Calculated properties

Formula	Functional	Remark	Result
orthorhombic Ca$_2$Si (011)/orthorhombic Gd$_3$NbO$_7$ (100) interface	r2SCAN+rVV10	-	work of separation 2.29 J/m²; shortest distance across 2.10 Å; interface dipole 0.20 eV
film of Au (001) on Pt-terminated PtCoO$_2$ (0001)	r2SCAN+rVV10	-	work of separation 3.95 J/m²; work of adhesion (at most twice the metal's surface energy) 2.79 J/m²; contact angle 0 degrees; spacing 2.34 Å
C2/m SrBi2O4(100) on Aea2 Si2CN4(100)	r2SCAN+rVV10	-	work of separation 0.89 J/m²; shortest distance across 1.65 Å; interface dipole -2.52 eV
I41/a CaWO4(112) on P63mc CdS(11-20)	r2SCAN+rVV10	-	work of separation 0.66 J/m²; shortest distance across 2.28 Å; interface dipole 0.02 eV
film of La (001) on TiN (110)	r2SCAN+rVV10	-	work of separation 2.99 J/m²; work of adhesion (at most twice the metal's surface energy) 1.68 J/m²; contact angle 0 degrees; spacing 2.02 Å
P63/mmc Cd(0001) on Fm-3m TaN(100)	r2SCAN+rVV10	-	work of separation 1.20 J/m²; shortest distance across 2.58 Å; contact potential 0.98 eV
film of Ag (001) on β-silicon nitride-type Si$_3$N$_4$ (0001)	r2SCAN+rVV10	this method failed its lab check	work of separation 0.97 J/m²; work of adhesion (at most twice the metal's surface energy) 0.97 J/m²; contact angle 105 degrees
tetragonal BaSrTi$_2$O$_6$ (100) [perovskite (110)]/cubic LuNiSb (110) interface	r2SCAN+rVV10	-	work of separation 1.81 J/m²; shortest distance across 2.01 Å; interface dipole 0.13 eV
fcc Co (111)/orthorhombic SrSn (010) interface	r2SCAN+rVV10	-	work of separation 1.67 J/m²; shortest distance across 2.71 Å; contact potential 2.93 eV
tetragonal YSi$_2$ (001)/monoclinic ZrSe$_3$ (001) interface	r2SCAN+rVV10	this method failed a lab check: work of separation	work of separation 0.58 J/m²
R-3m Bi2Te2Se(0001) on R-3m MgAl2Se4(0001)	r2SCAN+rVV10	-	work of separation 0.19 J/m²; shortest distance across 3.79 Å; interface dipole 0.07 eV
film of Nb (110) on SrO-terminated SrTiO$_3$ (001)	r2SCAN+rVV10	this method failed a lab check: a work of adhesion's change between two substrates	work of separation 1.25 J/m²; work of adhesion (at most twice the metal's surface energy) 1.25 J/m²; contact angle 120 degrees
film of La (111) on LiF (001)	r2SCAN+rVV10	this method failed a lab check: a work of adhesion's change between two substrates	work of separation 0.27 J/m²; work of adhesion (at most twice the metal's surface energy) 0.27 J/m²; contact angle 133 degrees
film of K (110) on baddeleyite-type HfO$_2$ (111)	r2SCAN+rVV10	this method failed a lab check: a work of adhesion's change between two substrates	work of separation 0.37 J/m²; work of adhesion (at most twice the metal's surface energy) 0.26 J/m²; contact angle 0 degrees
P63/mmc Ti(0001) on P-4m2 CdZnTe2(100) [zincblende (110)]	r2SCAN+rVV10	this method failed a lab check: work of separation	work of separation 2.23 J/m²
P-6m2 ZrTe(10-10) on P63/mmc Ti2AlC(0001)	r2SCAN+rVV10	-	work of separation 2.73 J/m²; shortest distance across 2.68 Å; contact potential -0.24 eV